First-principles data

According to r2SCAN with HSE06 band edges, Ba on ZnTe(110) (remark: this method failed a lab check: a barrier's change between two contacts on one III–V crystal; this method failed a lab check: a barrier's change between two nitrides or other such compounds on Si or Ge) has an electron barrier of 0.741 eV and a hole barrier of 1.22 eV. According to r2SCAN+rVV10, the KPrO2 (0001)/CsS (011) interface has a work of separation of 0.488 J/m², a shortest distance across of 2.95 Å and an interface dipole of -1.29 eV. At the r2SCAN+rVV10 level, the Pd (110)/Rb3AuO (110) interface (remark: this method failed a lab check: work of separation) shows a work of separation of 1.39 J/m². At the HSE06 + spin-orbit coupling level, Zn0.3125Cd0.6875Te/Hg0.125Zn0.3125Cd0.375Mg0.1875Te on Zn0.375Cd0.625Te(001) shows an electron barrier from the first layer into the second of 0.00683 eV, a hole barrier from the first layer into the second of 0.0576 eV, a calculated first layer's gap of 1.40 eV and a calculated second layer's gap of 1.47 eV. Measurements on Cu (Fm-3m) find a work function of 4.46 eV (polycrystal, contact potential). At the DFT (r2SCAN) level, the Cu(2 1 1) surface [Im-3m] shows a work function of 4.66 eV. According to DFT (r2SCAN), VFeSb [F-43m] has a calculated band gap of 0.00 eV. At the r2SCAN+rVV10 level, the Cr3C (010)/PtSn2 (111) interface shows a work of separation of 3.19 J/m², a shortest distance across of 2.56 Å and a contact potential of 0.294 eV. At the r2SCAN+rVV10 level, the MgAg (110)/VFeSb (110) interface shows a shortest distance across of 2.67 Å and an interface dipole of -0.0201 eV. At the r2SCAN+rVV10 level, YF3 (001) with a Nb (110) overlayer shows a spacing of 2.17 Å. At the r2SCAN+rVV10 with HSE06 band edges level, the LiZn (100)/SiSe2 (010) interface (remark: this method failed a lab check: a barrier's change between two metals on one substrate) shows an electron barrier of 0.299 eV and a hole barrier of 2.36 eV. At the r2SCAN+rVV10 with HSE06 band edges level, ZnO (10-10) with a GdGaO3 (110) overlayer (remark: 4f levels left out) shows a valence offset (film less substrate) of -0.794 eV and a conduction offset (film less substrate) of 2.51 eV. According to r2SCAN+rVV10 with HSE06 band edges, Fm-3m Ag(111) on R-3m NaYS2(0001), fit 2 (remark: this method failed a lab check: a barrier's change between two metals on one substrate) has an electron barrier of 2.08 eV and a hole barrier of 1.10 eV. According to r2SCAN+rVV10 with HSE06 band edges, CdCl2 on GaSe (remark: this method failed a lab check: barrier for holes) has a hole barrier from the lower sheet into the upper of 2.59 eV. At the r2SCAN+rVV10 with HSE06 band edges level, PbS (100) with a Ba2CaWO6 (110) overlayer shows a valence offset (film less substrate) of -3.05 eV and a conduction offset (film less substrate) of 0.748 eV. At the r2SCAN+rVV10 with HSE06 band edges level, ScTaO4 (110) with a GdGaO3 (100) overlayer (remark: 4f levels left out) shows a valence offset (film less substrate) of -0.214 eV and a conduction offset (film less substrate) of -0.183 eV. At the r2SCAN+rVV10 level, the Zr3Al3C5 (0001)/Zn2V2O7 (110) interface shows a shortest distance across of 1.79 Å and an interface dipole of -2.68 eV.